DFT results

compound, space group, case, theory, remark, result
Al3BN2P2, "P3m1, trigonal", -, r2SCAN-L, -, electronic DOS in a window of about ±0.4 eV centered on the Fermi energy 0.041 states/eV per atom
PbSn5Te6, "C2/m, monoclinic", "(0 1 0)-oriented surface, 6.7 Å thick", r2SCAN, -, work function φ 4.50 eV
Ca2Mg3Ir, "P63/mmc, hexagonal", "(10-10)-oriented surface, 10.2 Å thick", vdW-DF-cx, doubtful: it includes the strain energy of another functional's geometry, E_surf 0.98 J/m^2
BaZnCO3F2, "P63/m, hexagonal", -, GW (G0W0 from r2SCAN), -, calculated largest energy gap near the Fermi level 7.941 eV; calculated energy gap between occupied and unoccupied states 7.941 eV
Au12Ge, "Im-3, cubic", "(0 0 1)-oriented surface, 7.7 Å thick", PBEsol, -, work function φ 5.02 eV
SrRu2Ge2, "I4/mmm, tetragonal", "(1 0 0)-oriented surface, 6.4 Å thick", PET-OMat-S (machine-learned potential), -, E_surf 1.50 J/m^2
Y2Sc3InN6, "C2, monoclinic", "As incorporated on the N sublattice (As(N)) (site 1 of 3), substitution level 1/18", PBEsol, -, energy of substitution 3.70 eV
Lu2O2Se, "P63/mmc, hexagonal", "neutral Lu self-interstitial (Lu(i)), 30 atoms/cell", HSE06, -, calculated largest energy gap near the Fermi level 1.553 eV; calculated energy gap between occupied and unoccupied states 0.000 eV; total spin magnetic moment of the cell 1 μB; largest on-site spin moment 0.025 μB
Ti3NTe, "Cmcm, orthorhombic", "Zr incorporated on the Ti sublattice (Zr(Ti)) (site 2 of 2), substitution level 1/18", PET-MAD-S 1.6 (machine-learned potential), -, energy of substitution -0.06 eV
Mg2Sc2Zr, I4/mmm, "(101) surface, 9.5 Å film", LDA, doubtful: it includes the strain energy of another functional's geometry, E_surf 1.39 J/m^2
hexagonal MoSi2, -, "Cd incorporated on the Si sublattice (Cd(Si)), substitution level 1/18", LMBJ, -, calculated energy gap between occupied and unoccupied states 0.000 eV
SrBeSbH, P3m1, "(11-20) surface, 12.6 Å film", r2SCAN, -, electron affinity 2.95 eV